[r²SCAN+rVV10] bilayer of boron phosphide on WSSe (Se-W-S from the bottom) sliding from AbA Bc to AbA Ca stacking, anion positions in capital letters, lowest plane first, strained to remove the lattice mismatch (remark: not checked against measurements; only one of the two stackings is stable, so it can't switch): change in the electrostatic potential jump, upper minus lower vacuum = -12.0 mV, switchable 2D polarisation (half the magnitude of the change in vertical dipole per unit area) = 0.053 pC/m
[rev-vdW-DF2] the reaction Al(C2H5)2Br* → Al(C2H5)2* + Br* on Al-terminated D023-ZrAl3(110) (remark: a reactant or product has no intact minimum): dTS(Al-Br), breaking bond = 3.02 Å, abs(ν_imag) at the TS, rigid slab = 34 cm⁻¹, net atomic Bader charges summed over the adsorbate in the transition state = -1.15 e, change in forward activation energy on including zero-point energy = 0.00 eV
[ωB97M-V/SMD//B3LYP-D4] OH⁻-induced splitting of Ga(OH)₂(H₂O)-AsH₂ (GaAs model cluster) at its Ga–As bond under aqueous conditions, no further explicit waters, etchant at 1 mol/L, hydrolysis (remark: this method missed its lab check; the metal has fewer neighbors than in many solids, so may react far more easily than its film; the metal may hold too few waters; with so few waters the barrier may be far off; ωB97M-V's barriers on metals are below measured ones): log₁₀(k_TST/s⁻¹) per bond (25 °C, [etchant] = 1 M) = -3.9
[r2SCAN] wurtzite GaN alloyed with Ca and Zr at 8.33% and 8.33% of the cation sites, respectively, (0001) film, in-plane biaxial strain +2%, a single quasi-random Ga₄₀Ca₄Zr₄N₄₈ configuration, best (lowest) unconstrained path found for reversing P in 48 f.u. (remark: not checked against measurements): polarization switching barrier = 77.9 meV per formula unit
[HSE06] a Si vacancy with added 3 H near the interface of Si4O5N2 on Si(001), 1.0 Å into the Si from interface 1 (remark: one site in one model; shallow levels aren't counted): most stable defect charge state with the Fermi energy at the top of the silicon valence band = 1 e, equilibrium defect charge for the Fermi level at EC of Si = -1 e
[HSE06 on r²SCAN geometries] Ge (Fd3̄m), manganese replacing germanium at the Shockley partial of 90° character, Burgers vector 1/6⟨112⟩, line along ⟨110⟩, glide plane (111), core structure: glide set, with the single-period reconstruction, one defect per 16.1 Å of line (remark: not checked against measurements; an electronic state is unsure): most stable charge state at the dislocation core with the Fermi level at mid-gap = -1 e, ground-state charge of the defect in bulk material away from the dislocation, EF at the middle of the band gap = -2 e, charge transition level ε(0/-1) at the dislocation core, relative to the bulk VBM = 0.16 eV, ε(+1/0) − E_VBM in the bulk = 0.00 eV, ε(0/-1) − E_VBM in the bulk = 0.16 eV, ε(-1/-2) − E_VBM in the bulk = 0.33 eV
[r2SCAN] amorphous In-Ga-Zn oxide (In:Ga:Zn = 1:3:2), Ga atom (bonded to 4 O; 3.66 Å from the defect) at an O vacancy (charge 0; the missing O was bonded to 3 Ga; nearest metals Ga at 1.6 Å, Ga at 2.5 Å, Zn at 2.6 Å, Ga at 2.6 Å and Ga at 3.3 Å) (remark: such values missed their lab check; a learned potential made the glass): nuclear quadrupole coupling constant C_Q of ⁷¹Ga = 9.1 MHz, quadrupolar asymmetry parameter ηQ = 0.15
[r2SCAN] Ga1 N1, pair made of a vacancy on the gallium sublattice and fluorine at an interstitial site, spin state with total moment 1 μB for defect charge +1 and 2 μB for defect charge 0 (remark: the spin is unsure; may be a broken-symmetry spin state; the same atoms are lower as another defect; such energies were too low in their lab check): vertical emission energy for radiative capture of an electron by the defect in charge state +1 = 1.54 eV, vertical optical ionization energy, electron to the conduction band, initial charge state 0 = 2.22 eV, vertical emission energy for radiative capture of a hole by the defect in charge state 0 = 0.15 eV, vertical photoionisation energy for hole release from charge state +1 = 0.83 eV
[RPBE on rescaled r²SCAN geometries] V (Im-3m), B trapped at a vacancy, B next to 14 V, including the vacancy's formation, B taken from B2H6 with release of H2 (remark: not checked against measurements; run without spin, though r2SCAN would give the crystal moments): solution energy E_sol excluding zero-point energy = 0.60 eV, impurity solution energy after r2SCAN zero-point correction = 0.22 eV
[PBEsol] α-cristobalite SiO2(101) with 4.9 single silanols per nm², band of the skeletal bend at CH bonded to two C and Hf (mixed with the bend of CH bonded to two C and Hf; the higher in wavenumber of 2 such; 3 modes per cell) at the reacting site after the step O-Hf(C5H5)2Cl* + H2O → O-Hf(C5H5)2(OH)* + HCl (earlier: HfCp2Cl2 binds at O-H and loses Cl as HCl), 1.6 nm² cell (remark: not checked against measurements; another conformer than in r2SCAN+rVV10; the product may have lower forms): infrared intensity per cell for polarization perpendicular to the surface = 0.7 km/mol
[HSE06] ordered GeSe₀.₇₅S₀.₂₅ (P1̄), magnesium replacing germanium, ordered alloy, Wyckoff site 2i with 1 S and 2 Se neighbors at an average distance of 2.53 Å, chemical potentials of the pure elements (remark: not checked against measurements): energy of defect formation with the Fermi level at the gap centre = -1.77 eV, energetically most favorable charge state, Fermi level halfway between VBM and CBM = 0.00 e, ΔEf(q = 0) with the Fermi energy at the VBM = -1.77 eV
[ωB97M-V//ωB97X-D3(BJ)] ligand-exchange intermediate for TiHBr₃(g) + BH₃(g) → TiH₂Br₂(g) + BH₂Br(g), singlet spin state, old bonds retained alongside the new (remark: not checked against measurements): enthalpy relative to the separated reactants at 298 K = -89.5 kJ mol⁻¹
[PBEsol ΔSCF on r²SCAN+rVV10 geometries] pristine Rh(111), Si atom (bonded to 2 C and 2 Cl) of intact adsorbed SiMe2Cl2, coverage 1.01 × 10¹⁴ cm⁻² (remark: its lab check passed, but had no case like this; at best metastable, as a reacted form is lower): Si 2p3/2 BE (vs. EF, one-point calibration to experiment) = 101.99 eV
[rev-vdW-DF2] reaction HCOOH* → HCO* + OH* on Ru(0001) precovered with 2.9 tmm per nm², 1.02 nm² cell, tmm: trimethylenemethane (remark: this method missed its lab check on clean surfaces' barriers): activation energy from the adsorbed reactant = 0.22 eV, difference in gas-referenced transition-state energy between the covered and clean surfaces (covered − clean) = 0.28 eV
[ωB97M-V//ωB97X-D3(BJ)] the reactant complex of the gas-phase protolysis Mo(NH2)Cl4 + NH3 → Mo(NH2)2Cl3 + HCl, doublet (remark: not checked against measurements): enthalpy relative to the separated reactants at 298 K = -94.8 kJ mol⁻¹
[r²SCAN+rVV10//rev-vdW-DF2] splitting of surface-bound SiH₂F into surface-bound SiH₂ and one fluorine adatom on the nickel/silicon-terminated (010) face of NiSi (b the shortest axis, c the longest) (remark: the same calculation in rev-vdW-DF2 missed its lab check; a bond is so stretched that an adsorbate may be little more than its pieces): activation energy from the adsorbed reactant = 0.35 eV
[optB88-vdW//rev-vdW-DF2] CoH(PF₃)₄(ads) → Co(PF₃)₄(ads) + H(ads) on CoSi₂(111) (Si termination, Si precoverage 6.1 nm⁻²), slab area 1.49 × 10⁻¹⁴ cm² per cell (remark: the same calculation in rev-vdW-DF2 missed its lab check on clean surfaces' barriers; the barrier may be too low, as DFT didn't follow the whole path): activation energy from the adsorbed reactant = 0.39 eV, transition-state energy referenced to the vapour-phase reactant = -0.52 eV
[PBEsol on r²SCAN geometries] NbSi2 (P6222), K migration by the vacancy mechanism, on Si's site, paired with a vacancy of Si (remark: the same calculation in r2SCAN missed its lab check): extrinsic diffusion activation energy (fixed vacancy concentration) = 0.30 eV
[PBEsol on r²SCAN+rVV10 geometries] coherent periodic TiO₂/HfO₂ multilayer in the anatase structure with (001)-oriented layers, period of 2 + 1 cation planes, relaxed to zero stress, C2/c symmetry, axes a ≤ b referred to the ideal anatase cell (remark: not checked against measurements): average Born effective charge of Ti along the a axis = 6.20 e, average Born effective charge of Ti along the b axis = 6.20 e, mean Z*cc(Ti) = 5.19 e, average Born effective charge of Hf along the a axis = 5.13 e, average Born effective charge of Hf along the b axis = 5.13 e, mean Z*cc(Hf) = 5.65 e
[RPBE] single Co adatom on Ta(110) with 0.25 ML Ga substituted into the top layer (remark: not checked against measurements; the added element's arrangement is assumed): Ed (hopping, easiest direction) = 0.933 eV, exchange diffusion barrier with a surface atom = 0.605 eV
[r²SCAN ΔSCF on r²SCAN+rVV10 geometries] pristine Mo(110), C atom (bonded to 3 H and N; one of 4 alike) of intact adsorbed Zr(NEtMe)4, coverage 0.65 × 10¹⁴ cm⁻² (remark: its lab check passed, but had no case like this): C 1s BE (vs. EF, one-point calibration to experiment) = 285.59 eV
[r2SCAN] amorphous mixed oxide of indium, gallium and zinc in the atomic proportions 1:4:1, Zn atom (bonded to 5 O; 3.32 Å from the defect) at interstitial H (charge -1; as a hydroxyl; nearest metals Ga at 2.5 Å, In at 2.7 Å, In at 2.8 Å, In at 3.2 Å and Ga at 3.2 Å) (remark: such values missed their lab check; a learned potential made the glass; metals trap two of the electrons, and in HSE06 such forms are almost never as stable as charge +1): nuclear quadrupole coupling constant C_Q of ⁶⁷Zn = -12.8 MHz, quadrupolar asymmetry parameter ηQ = 0.53
[r²SCAN+rVV10] β-Si₃N₄(0001) functionalized with NH₂ at 6.0/nm² and NH at 6.0/nm², loss peak (mostly the scissor of NH2 bonded to Hf and Si) in the infrared difference spectrum (after less before, reacting groups only, field normal to the surface, 20 cm-1 line width) of the step N-HfCl2(NH2)* + NH3 → N-HfCl(NH2)2* + HCl (earlier: HfCl4 binds at N-H and loses Cl as HCl, then NH3 replaces the grafted group's Cl with NH2, releasing HCl), computational cell 1.5 nm² in area (remark: not checked against measurements; the product may have lower forms): per-cell reduction in infrared intensity IIR, from peak height as a single-line equivalent = 12 km/mol
[RPBE on r²SCAN geometries] an extra Nb atom in amorphous Ni60Nb40, relaxed from the largest voids, mean over sites (remark: the same calculation in r2SCAN missed its lab check; a learned potential made the glass; single hops understate the barrier to diffusion): minimum migration energy for one hop = 1.30 eV
[ωB97M-V/C-PCM//B3LYP-D4] conversion of Si(CH₃)₂(OSiH₃)(CH₂CH₂CF₃) and H₂O to Si(OH)(CH₃)₂(CH₂CH₂CF₃) and SiH₃(OH) in an aqueous medium, undissociated species, c = 1 mol/L, pure H2O as implicit solvent only (remark: checked against only a few measurements): G(products) − G(reactants) at 25 °C = 9.5 kJ mol⁻¹
[HSE06 (partly with r²SCAN force constants) + T-matrix and Boltzmann transport] ZnInGaO4 (R3m), Mg on In's site, ordered model, charge +1, no free-carrier scattering, 1e20 defects/cm³ (remark: the same calculation in r2SCAN missed its lab check on dopants that give free carriers; the defect's scattering is probably a little low; the real, disordered material conducts heat much less well): mean phonon-defect scattering rate τ⁻¹ at 0.5 THz from the force-constant perturbation VK alone = 0.045 ns⁻¹, mean phonon-defect scattering rate τ⁻¹ at 1 THz from the force-constant perturbation VK alone = 0.79 ns⁻¹, mean phonon-defect scattering rate τ⁻¹ at 2 THz from the force-constant perturbation VK alone = 14 ns⁻¹
[r2SCAN] indium zinc oxide (amorphous, 1 In per 1 Zn), In atom (with a share of the trapped electrons; neighbours O at 2.13, 2.14, 2.15 and 2.45 Å; nearest metal Zn at 2.76 Å; 1.9 Å from the defect) at an O vacancy (charge 0; the missing O was bonded to 1 In and 2 Zn; nearest metals Zn at 1.4 Å, Zn at 1.7 Å, In at 1.9 Å, Zn at 3.4 Å and Zn at 3.5 Å) (remark: a learned potential made the glass): gain ΔNs in sphere-integrated s-state occupation, referenced to the same atom in the defect-free system = 0.05
[r2SCAN] interstitial K near the interface of SiO2 on Si3N4, 2.6 Å into the amorphous SiO2 from interface 2, bonded to 7 O at charge +1 (remark: one site in one model; shallow levels aren't counted): q for E_VBM ≤ EF ≤ E_CBM in a-Si₃N₄ = 1 e
[DLPNO-CCSD(T)/CBS//B3LYP-D4 plus ωB97M-V/SMD solvation] the aqueous cleavage of the Si-Si bond of SiH(SiH3)2-SiH3 (a cluster model of silicon) by F⁻, 1 further explicit water, etchant at 1 mol/L, associative path (remark: this method missed its lab check; with so few waters the separated reactants lie too high, so the etchant seems too reactive): G(reactant complex) − G(separated reactants) at 25 °C = 23.6 kJ mol⁻¹, Gibbs energy change from the separated reactants to the first intermediate (adduct) at 25 °C = 20.3 kJ mol⁻¹, Gibbs free energy of TS2 (Si–Si bond cleavage) relative to the separated reactants at 25 °C = 81.6 kJ mol⁻¹, Gibbs free energy of the second intermediate (bond cleaved, new group on the central atom) relative to the separated reactants at 25 °C = 68.2 kJ mol⁻¹, Gibbs free energy of TS3 (Si–O bond formation with H transfer) relative to the separated reactants at 25 °C = 83.9 kJ mol⁻¹, Gibbs free energy change from the separated reactants to the product complex at 25 °C = -34.9 kJ mol⁻¹
[detailed balance with unit sticking on rev-vdW-DF2] SiH3OC(CH3)(CHC(CH3)(O)) adsorbed on Ir(100) (remark: this method missed its lab check on binding energies; a lower, chelated state may have been missed): desorption rate constant at 200 °C, log10(k/s⁻¹) = -2.5, desorption rate constant at 300 °C, log10(k/s⁻¹) = 1.3, desorption rate constant at 400 °C, log10(k/s⁻¹) = 4.0
[r²SCAN+rVV10] perovskite (BaTiO₃)_8 containing 4 Ba-site La and 4 Ti-site Ga, Cc (No. 9), one stress-free SQS cell, pseudocubic setting with a ≤ b ≤ c (remark: not checked against measurements; includes local shifts around the defects): mean polar off-centring of titanium along the a axis = 0.010 Å, b component of the average Ti polar displacement = 0.010 Å, average polar displacement of Ti along c = 0.035 Å, ionic polarization P_ion (nominal charges) = 5.8 μC cm⁻²
[LAK on r²SCAN geometries] amorphous In-Ga-Zn oxide (In:Ga:Zn = 2:3:1), In atom (neighbours O at 2.08, 2.08, 2.11, 2.12 and 2.25 Å; nearest metal Ga at 3.17 Å; 4.44 Å from the defect) at an O vacancy with one H 3.4 Å away (charge 0; as H on metal; the missing O was bonded to 2 In and 2 Ga; the metals nearest to the vacant site are In at 2.2 Å, In at 2.3 Å, Zn at 2.4 Å, In at 2.7 Å and Ga at 3.2 Å) (remark: a learned potential made the glass; this form is never the stable one in HSE06): s-orbital spin population in the atom's PAW sphere = 0.003 electrons, l = 1 projected spin population in the atom's PAW augmentation sphere = 0.002 electrons, d spin density integrated over the atom's PAW sphere = 0.001 electrons